hafnium nitride (space group Fm-3m, #225), Pt solute, rich limits set by the pure elements or spontaneous vacancies, ignoring other compounds; optB86b-vdW on r2SCAN geometries (remark: the same calculation in r2SCAN missed its lab check); activation energy for Hf-vacancy-mediated diffusion at equilibrium under Hf-rich conditions, referenced to the most stable site: 6.45 eV; activation energy for N-vacancy-mediated diffusion at equilibrium under Hf-rich conditions, referenced to the most stable site: 3.32 eV; activation energy for Hf-vacancy-mediated diffusion at equilibrium under N-rich conditions, referenced to the most stable site: 2.90 eV; activation energy for N-vacancy-mediated diffusion at equilibrium under N-rich conditions, referenced to the most stable site: 6.40 eV